Computed values

Zr<sub>2</sub>InN (zirconium indium nitride) (R-3m, rhombohedral), (11-20) face, 4.9-Å-thick slab / r2SCAN+SOC / density of states N(E) averaged over approximately E<sub>F</sub> ± 0.2 eV: 0.491 states/eV per atom